Calculated properties

Formula & Symmetry & System & Method & Remark & Result \\
\hline
In1 Ni1 Sn1 & F$\bar{4}$3m & - & PBEsol & - & density of states within about 0.2 eV of the Fermi level 0.370 states/eV per atom; mean Fermi velocity 9.287 10⁵ m/s; shear modulus (Hill average) 43.51 GPa; Young's modulus (Hill average) 113.0 GPa; elastic constant C11 158.5 GPa; elastic constant C12 61.10 GPa \\
Al3 Y2 Zn1 & P3m1 & lattice parameters set to Y$_2$ZnGa$_3$ values & HSE06 & - & theoretical band gap 0.00 eV \\
Ca2 S1 Se2 Zn1 & Cmc2$_1$ & - & HSE06 & - & theoretical band gap 3.33 eV \\
Ge4Sn2S4TeSe & Cm & -0.5% biaxial strain in the (001) plane & PBEsol & - & lowest optical phonon at the zone centre (negative if imaginary) 39.18 cm⁻¹ \\
Bi3 In4 Sb1 & P$\bar{4}$3m & - & rev-vdW-DF2 & - & lowest optical phonon at the zone centre (negative if imaginary) 19.16 cm⁻¹ \\
Al3 In1 Se4 & P6$_3$mc & - & rVV10 & - & formation energy -0.64 eV/atom \\
In1 Pt2 Y2 & Immm & - & SCAN+rVV10 & - & density of states within about 0.2 eV of the Fermi level 0.505 states/eV per atom \\
Ba2 Na1 Sr1 & Cmmm & - & rSCAN & doubtful: it includes the strain energy of another functional's geometry & formation energy 0.01 eV/atom \\